First-principles data

YWB4 (Pbam); HSE06; lattice thermal conductivity along a at 300 K by the Boltzmann equation in HSE06: 42.89 W/(m K); lattice thermal conductivity along b at 300 K by the Boltzmann equation in HSE06: 38.66 W/(m K); lattice thermal conductivity along c at 300 K by the Boltzmann equation in HSE06: 61.47 W/(m K); free path beyond which half of the heat is carried at 300 K by the Boltzmann equation in HSE06: 273.9 nm; mean lattice thermal conductivity with one isotope of each element at 300 K by the Boltzmann equation in HSE06: 50.55 W/(m K); share of the heat-carrying phonons' scattering that is by four-phonon collisions at 300 K by the Boltzmann equation in HSE06: 1.5 %
SrHf(BO3)2 (R-3); HSE06; lattice thermal conductivity along a at 300 K by the Boltzmann equation in HSE06: 5.64 W/(m K); lattice thermal conductivity along b at 300 K by the Boltzmann equation in HSE06: 5.64 W/(m K); lattice thermal conductivity along c at 300 K by the Boltzmann equation in HSE06: 3.60 W/(m K); free path beyond which half of the heat is carried at 300 K by the Boltzmann equation in HSE06: 25.7 nm; mean lattice thermal conductivity with one isotope of each element at 300 K by the Boltzmann equation in HSE06: 5.03 W/(m K); share of the heat-carrying phonons' scattering that is by four-phonon collisions at 300 K by the Boltzmann equation in HSE06: 7.7 %
K2S3 (Cmc21); HSE06; lattice thermal conductivity along a at 300 K by the Boltzmann equation in HSE06: 0.70 W/(m K); lattice thermal conductivity along b at 300 K by the Boltzmann equation in HSE06: 0.73 W/(m K); lattice thermal conductivity along c at 300 K by the Boltzmann equation in HSE06: 0.59 W/(m K); free path beyond which half of the heat is carried at 300 K by the Boltzmann equation in HSE06: 5.8 nm; mean lattice thermal conductivity with one isotope of each element at 300 K by the Boltzmann equation in HSE06: 0.68 W/(m K); share of the heat-carrying phonons' scattering that is by four-phonon collisions at 300 K by the Boltzmann equation in HSE06: 17.4 %
ZrSiO4 (I41/amd); HSE06; lattice thermal conductivity along a at 300 K by the Boltzmann equation in HSE06: 19.43 W/(m K); lattice thermal conductivity along b at 300 K by the Boltzmann equation in HSE06: 19.43 W/(m K); lattice thermal conductivity along c at 300 K by the Boltzmann equation in HSE06: 23.66 W/(m K); free path beyond which half of the heat is carried at 300 K by the Boltzmann equation in HSE06: 49.0 nm; mean lattice thermal conductivity with one isotope of each element at 300 K by the Boltzmann equation in HSE06: 21.24 W/(m K); share of the heat-carrying phonons' scattering that is by four-phonon collisions at 300 K by the Boltzmann equation in HSE06: 3.8 % [experiment: thermal conductivity = 0.0401 W/(cm K) (zircon, single crystal, in the basal plane, 318.7 K, natural crystal with some impurity), thermal conductivity = 4.05 W/(m K) (zircon, single crystal, along c, 311 K, natural mineral, high vacuum apparatus)]
CaV3O7 (Pnma); HSE06 (remark: without scattering by spins); lattice thermal conductivity along a at 300 K by the Boltzmann equation in HSE06: 2.16 W/(m K); lattice thermal conductivity along b at 300 K by the Boltzmann equation in HSE06: 6.54 W/(m K); lattice thermal conductivity along c at 300 K by the Boltzmann equation in HSE06: 6.14 W/(m K); mean lattice thermal conductivity with one isotope of each element at 300 K by the Boltzmann equation in HSE06: 5.01 W/(m K); lattice thermal conductivity in its best direction at 300 K by the Boltzmann equation in HSE06: 6.54 W/(m K)
CeVO4Cl (C2/m); HSE06; lattice thermal conductivity along a at 300 K by the Boltzmann equation in HSE06: 2.81 W/(m K); lattice thermal conductivity along b at 300 K by the Boltzmann equation in HSE06: 2.47 W/(m K); lattice thermal conductivity along c at 300 K by the Boltzmann equation in HSE06: 3.07 W/(m K); free path beyond which half of the heat is carried at 300 K by the Boltzmann equation in HSE06: 14.2 nm; mean lattice thermal conductivity with one isotope of each element at 300 K by the Boltzmann equation in HSE06: 2.81 W/(m K); share of the heat-carrying phonons' scattering that is by four-phonon collisions at 300 K by the Boltzmann equation in HSE06: 10.5 %
ScGa(BO3)2 (R-3); HSE06; lattice thermal conductivity along a at 300 K by the Boltzmann equation in HSE06: 14.52 W/(m K); lattice thermal conductivity along b at 300 K by the Boltzmann equation in HSE06: 14.52 W/(m K); lattice thermal conductivity along c at 300 K by the Boltzmann equation in HSE06: 12.24 W/(m K); free path beyond which half of the heat is carried at 300 K by the Boltzmann equation in HSE06: 37.6 nm; mean lattice thermal conductivity with one isotope of each element at 300 K by the Boltzmann equation in HSE06: 13.97 W/(m K); share of the heat-carrying phonons' scattering that is by four-phonon collisions at 300 K by the Boltzmann equation in HSE06: 3.0 %
YInO3 (R-3); HSE06; lattice thermal conductivity along a at 300 K by the Boltzmann equation in HSE06: 11.07 W/(m K); lattice thermal conductivity along b at 300 K by the Boltzmann equation in HSE06: 11.07 W/(m K); lattice thermal conductivity along c at 300 K by the Boltzmann equation in HSE06: 10.32 W/(m K); free path beyond which half of the heat is carried at 300 K by the Boltzmann equation in HSE06: 75.3 nm; mean lattice thermal conductivity with one isotope of each element at 300 K by the Boltzmann equation in HSE06: 10.83 W/(m K); share of the heat-carrying phonons' scattering that is by four-phonon collisions at 300 K by the Boltzmann equation in HSE06: 3.7 %
Mg3SeS2 (Cc); HSE06; lattice thermal conductivity along a at 300 K by the Boltzmann equation in HSE06: 13.81 W/(m K); lattice thermal conductivity along b at 300 K by the Boltzmann equation in HSE06: 11.68 W/(m K); lattice thermal conductivity along c at 300 K by the Boltzmann equation in HSE06: 13.87 W/(m K); free path beyond which half of the heat is carried at 300 K by the Boltzmann equation in HSE06: 101.4 nm; mean lattice thermal conductivity with one isotope of each element at 300 K by the Boltzmann equation in HSE06: 13.58 W/(m K); share of the heat-carrying phonons' scattering that is by four-phonon collisions in HSE06 at 300 K: 8.4 %
thiospinel MgCr2S4; HSE06 (remark: without scattering by spins); lattice thermal conductivity along a at 300 K by the Boltzmann equation in HSE06: 22.65 W/(m K); lattice thermal conductivity along b at 300 K by the Boltzmann equation in HSE06: 22.65 W/(m K); lattice thermal conductivity along c at 300 K by the Boltzmann equation in HSE06: 22.65 W/(m K); mean lattice thermal conductivity with one isotope of each element at 300 K by the Boltzmann equation in HSE06: 23.12 W/(m K); lattice thermal conductivity in its best direction at 300 K by the Boltzmann equation in HSE06: 22.65 W/(m K)
wolframite-type ScTaO4 (P2/c); HSE06; lattice thermal conductivity along a at 300 K by the Boltzmann equation in HSE06: 9.94 W/(m K); lattice thermal conductivity along b at 300 K by the Boltzmann equation in HSE06: 7.02 W/(m K); lattice thermal conductivity along c at 300 K by the Boltzmann equation in HSE06: 12.05 W/(m K); free path beyond which half of the heat is carried at 300 K by the Boltzmann equation in HSE06: 41.8 nm; mean lattice thermal conductivity with one isotope of each element at 300 K by the Boltzmann equation in HSE06: 9.68 W/(m K); share of the heat-carrying phonons' scattering that is by four-phonon collisions at 300 K by the Boltzmann equation in HSE06: 3.2 %
Zn4Se3S (P-43m); HSE06; lattice thermal conductivity along a at 300 K by the Boltzmann equation in HSE06: 16.06 W/(m K); lattice thermal conductivity along b at 300 K by the Boltzmann equation in HSE06: 16.06 W/(m K); lattice thermal conductivity along c at 300 K by the Boltzmann equation in HSE06: 16.06 W/(m K); free path beyond which half of the heat is carried at 300 K by the Boltzmann equation in HSE06: 194.4 nm; mean lattice thermal conductivity with one isotope of each element at 300 K by the Boltzmann equation in HSE06: 16.76 W/(m K); share of the heat-carrying phonons' scattering that is by four-phonon collisions at 300 K by the Boltzmann equation in HSE06: 13.8 %
ZnMnF6 (R-3); HSE06 (remark: without scattering by spins); lattice thermal conductivity along a at 300 K by the Boltzmann equation in HSE06: 2.97 W/(m K); lattice thermal conductivity along b at 300 K by the Boltzmann equation in HSE06: 2.97 W/(m K); lattice thermal conductivity along c at 300 K by the Boltzmann equation in HSE06: 3.95 W/(m K); mean lattice thermal conductivity with one isotope of each element at 300 K by the Boltzmann equation in HSE06: 3.30 W/(m K); lattice thermal conductivity in its best direction at 300 K by the Boltzmann equation in HSE06: 3.95 W/(m K)
Mg2CdZnS4 (I-42m); HSE06; lattice thermal conductivity along a at 300 K by the Boltzmann equation in HSE06: 11.54 W/(m K); lattice thermal conductivity along b at 300 K by the Boltzmann equation in HSE06: 11.54 W/(m K); lattice thermal conductivity along c at 300 K by the Boltzmann equation in HSE06: 8.66 W/(m K); free path beyond which half of the heat is carried at 300 K by the Boltzmann equation in HSE06: 143.1 nm; mean lattice thermal conductivity with one isotope of each element at 300 K by the Boltzmann equation in HSE06: 10.92 W/(m K); share of the heat-carrying phonons' scattering that is by four-phonon collisions at 300 K by the Boltzmann equation in HSE06: 9.7 %
AgZn2AlS4 (I-42m); HSE06; lattice thermal conductivity along a at 300 K by the Boltzmann equation in HSE06: 5.61 W/(m K); lattice thermal conductivity along b at 300 K by the Boltzmann equation in HSE06: 5.61 W/(m K); lattice thermal conductivity along c at 300 K by the Boltzmann equation in HSE06: 4.12 W/(m K); free path beyond which half of the heat is carried at 300 K by the Boltzmann equation in HSE06: 156.9 nm; mean lattice thermal conductivity with one isotope of each element at 300 K by the Boltzmann equation in HSE06: 5.21 W/(m K); share of the heat-carrying phonons' scattering that is by four-phonon collisions at 300 K by the Boltzmann equation in HSE06: 21.5 %
ZnBeSe2 (I-42d); HSE06; lattice thermal conductivity along a at 300 K by the Boltzmann equation in HSE06: 17.90 W/(m K); lattice thermal conductivity along b at 300 K by the Boltzmann equation in HSE06: 17.90 W/(m K); lattice thermal conductivity along c at 300 K by the Boltzmann equation in HSE06: 18.21 W/(m K); free path beyond which half of the heat is carried at 300 K by the Boltzmann equation in HSE06: 173.5 nm; mean lattice thermal conductivity with one isotope of each element at 300 K by the Boltzmann equation in HSE06: 19.30 W/(m K); share of the heat-carrying phonons' scattering that is by four-phonon collisions at 300 K by the Boltzmann equation in HSE06: 7.8 %
Sr2Ru3O10 (C2); HSE06 (remark: without scattering by spins, k-mesh untested); lattice thermal conductivity along a at 300 K by the Boltzmann equation in HSE06: 1.62 W/(m K); lattice thermal conductivity along b at 300 K by the Boltzmann equation in HSE06: 3.16 W/(m K); lattice thermal conductivity along c at 300 K by the Boltzmann equation in HSE06: 3.43 W/(m K); mean lattice thermal conductivity with one isotope of each element at 300 K by the Boltzmann equation in HSE06: 2.67 W/(m K); lattice thermal conductivity in its best direction at 300 K by the Boltzmann equation in HSE06: 3.43 W/(m K)
Zn2GeSiP4 (I-4); HSE06; lattice thermal conductivity along a at 300 K by the Boltzmann equation in HSE06: 30.05 W/(m K); lattice thermal conductivity along b at 300 K by the Boltzmann equation in HSE06: 30.05 W/(m K); lattice thermal conductivity along c at 300 K by the Boltzmann equation in HSE06: 30.08 W/(m K); free path beyond which half of the heat is carried at 300 K by the Boltzmann equation in HSE06: 627.4 nm; mean lattice thermal conductivity with one isotope of each element at 300 K by the Boltzmann equation in HSE06: 31.25 W/(m K); share of the heat-carrying phonons' scattering that is by four-phonon collisions at 300 K by the Boltzmann equation in HSE06: 6.7 %
CaAgPO4 (Cmcm); HSE06; lattice thermal conductivity along a at 300 K by the Boltzmann equation in HSE06: 2.18 W/(m K); lattice thermal conductivity along b at 300 K by the Boltzmann equation in HSE06: 1.88 W/(m K); lattice thermal conductivity along c at 300 K by the Boltzmann equation in HSE06: 3.03 W/(m K); free path beyond which half of the heat is carried at 300 K by the Boltzmann equation in HSE06: 4.2 nm; mean lattice thermal conductivity with one isotope of each element at 300 K by the Boltzmann equation in HSE06: 2.37 W/(m K); share of the heat-carrying phonons' scattering that is by four-phonon collisions at 300 K by the Boltzmann equation in HSE06: 18.5 %
Sr2ZnS3 (Pnma); HSE06; lattice thermal conductivity along a at 300 K by the Boltzmann equation in HSE06: 1.40 W/(m K); lattice thermal conductivity along b at 300 K by the Boltzmann equation in HSE06: 2.62 W/(m K); lattice thermal conductivity along c at 300 K by the Boltzmann equation in HSE06: 1.28 W/(m K); free path beyond which half of the heat is carried at 300 K by the Boltzmann equation in HSE06: 16.4 nm; mean lattice thermal conductivity with one isotope of each element at 300 K by the Boltzmann equation in HSE06: 1.78 W/(m K); share of the heat-carrying phonons' scattering that is by four-phonon collisions at 300 K by the Boltzmann equation in HSE06: 7.7 %
NiV2Te2O10 (P-1); HSE06 (remark: without scattering by spins); lattice thermal conductivity along a at 300 K by the Boltzmann equation in HSE06: 1.94 W/(m K); lattice thermal conductivity along b at 300 K by the Boltzmann equation in HSE06: 3.11 W/(m K); lattice thermal conductivity along c at 300 K by the Boltzmann equation in HSE06: 2.98 W/(m K); mean lattice thermal conductivity with one isotope of each element at 300 K by the Boltzmann equation in HSE06: 2.71 W/(m K); lattice thermal conductivity in its best direction at 300 K by the Boltzmann equation in HSE06: 3.17 W/(m K)
LaMoN3 (C2/c); HSE06; lattice thermal conductivity along a at 300 K by the Boltzmann equation in HSE06: 2.99 W/(m K); lattice thermal conductivity along b at 300 K by the Boltzmann equation in HSE06: 2.57 W/(m K); lattice thermal conductivity along c at 300 K by the Boltzmann equation in HSE06: 4.67 W/(m K); free path beyond which half of the heat is carried at 300 K by the Boltzmann equation in HSE06: 14.8 nm; mean lattice thermal conductivity with one isotope of each element at 300 K by the Boltzmann equation in HSE06: 3.49 W/(m K); share of the heat-carrying phonons' scattering that is by four-phonon collisions at 300 K by the Boltzmann equation in HSE06: 7.0 %
wurtzite ZnS (P63mc); HSE06; lattice thermal conductivity along a at 300 K by the Boltzmann equation in HSE06: 35.46 W/(m K); lattice thermal conductivity along b at 300 K by the Boltzmann equation in HSE06: 35.46 W/(m K); lattice thermal conductivity along c at 300 K by the Boltzmann equation in HSE06: 36.62 W/(m K); free path beyond which half of the heat is carried at 300 K by the Boltzmann equation in HSE06: 368.6 nm; mean lattice thermal conductivity with one isotope of each element at 300 K by the Boltzmann equation in HSE06: 39.14 W/(m K); share of the heat-carrying phonons' scattering that is by four-phonon collisions at 300 K by the Boltzmann equation in HSE06: 19.7 % [experiment: ZnS (F-43m): thermal conductivity = 27.2 W/(m K) (298 K, multispectral-grade CVD); ZnS (wurtzite, P63mc): thermal conductivity = 27 W/(m K) (in the basal plane)]
Ga2V3O8 (C2/c); HSE06 (remark: without scattering by spins); lattice thermal conductivity along a at 300 K by the Boltzmann equation in HSE06: 21.96 W/(m K); lattice thermal conductivity along b at 300 K by the Boltzmann equation in HSE06: 14.57 W/(m K); lattice thermal conductivity along c at 300 K by the Boltzmann equation in HSE06: 22.87 W/(m K); mean lattice thermal conductivity with one isotope of each element at 300 K by the Boltzmann equation in HSE06: 19.89 W/(m K); lattice thermal conductivity in its best direction at 300 K by the Boltzmann equation in HSE06: 23.30 W/(m K)